When the elementary step CHCCH* + * → CHC* + CH* on Ru(101̄1) is calculated with harmonic transition-state theory on rev-vdW-DF2 (remark: this method missed its lab check on barriers; no saddle, as the path falls straight to the products), the log10 of the forward rate constant in s⁻¹ (200 °C) is 5.1, the log10 of the forward rate constant in s⁻¹ (300 °C) is 6.5, the log10 of the forward rate constant in s⁻¹ (400 °C) is 7.5 and the log10 of the backward rate constant in s⁻¹ (300 °C, per site at unit coverages) is -0.6.

We ran harmonic transition-state theory on optB88-vdW//rev-vdW-DF2 on the bond scission of adsorbed Mo(CH₃)Cl₂ that gives Mo(CH₃)Cl* and Cl* on molybdenum (110) (remark: the same calculation in rev-vdW-DF2 missed its lab check on barriers) and found that its log10 of the forward rate constant in s⁻¹ (200 °C) is 12.0, its log10 of the forward rate constant in s⁻¹ (300 °C) is 12.2, its log10 of the forward rate constant in s⁻¹ (400 °C) is 12.3 and its log10 of the backward rate constant in s⁻¹ (300 °C, per site at unit coverages) is 4.7.